Calculated properties

| Compound | Method | Remark | Segregation energy from its most stable site in bulk Cu (negative if bound) [eV] |
|---|---|---|---|
| Zr diffusion along the Σ3 (111)[1-10] symmetric tilt grain boundary in fcc Cu | r²SCAN | this method missed its lab check | 0.05 |